crystal & symmetry & system & functional & remark & result \\
\hline
Ti & P63/mmc & P trapped at a vacancy, P next to 12 Ti & r²SCAN+rVV10 on rescaled r²SCAN geometries & not checked against measurements & ZPE-uncorrected E_bind(P_i–vacancy) with attraction taken as positive 3.15 eV; E_b(P–vacancy) for interstitial P (positive = bound, incl. r²SCAN ZPE) 3.18 eV \\
cubic zirconium mononitride (ZrN) & Fm-3m & P bound to the Zr vacancy, P adjacent to 1 N & r²SCAN & not checked against measurements & ZPE-uncorrected E_bind(P_i–vacancy) with attraction taken as positive 2.58 eV; ZPE-corrected binding energy of interstitial phosphorus to the vacancy (positive for attraction) 2.60 eV \\
hexagonal cobalt metal (Co) & P63/mmc & vacancy-trapped phosphorus, FM state, P 12-fold coordinated to Co & RPBE & not checked against measurements & ZPE-uncorrected E_bind(P_i–vacancy) with attraction taken as positive 4.12 eV; ZPE-corrected binding energy of interstitial phosphorus to the vacancy (positive for attraction) 4.17 eV \\